| Crystal | Space group | System | Functional | Result |
|---|---|---|---|---|
| MoO(PO$_4$) | P4/n | (001) slab | r2SCAN+rVV10 | surface energy 0.36 J/m2 |
| Ba2Lu2O5 | Ima2 | - | r2SCAN meta-GGA | bulk modulus 98 GPa |
| hafnium rhodium germanide HfRhGe | Pnma | - | the Boltzmann equation for a metal (r2SCAN, scaled by Ziman's formula, with PBEsol's spin-orbit correction) | phonon-limited resistivity at 77 K by Ziman's formula in r2SCAN, with any correction for spin-orbit coupling 19.35 μΩ cm |
| InSiS$_3$ | P-31m | - | r2SCAN+rVV10 | lattice thermal conductivity in r2SCAN with dispersion forces at 300 K in the best direction 6.9 W/(m K) |
| ZnSnAsP | I2$_1$2$_1$2$_1$ | - | G₀W₀@r2SCAN (with r2SCAN's spin-orbit coupling added) | calculated least direct gap by G0W0 with spin-orbit coupling 1.15 eV; calculated excess of the least direct gap over the band gap by G0W0 with spin-orbit coupling 0.00 eV |
| CsAg3Te3 | Pm-3n | (211) surface | r2SCAN meta-GGA | surface energy 0.24 J/m2 |
| Mn3(SeO3)4 | P21/c | - | r2SCAN+U | net magnetic moment 0.00 μB/atom |
| lead tin oxide Pb$_2$SnO$_4$ | P4$_2$/mbc | (110) slab | r2SCAN+rVV10 | ionization energy 5.01 eV |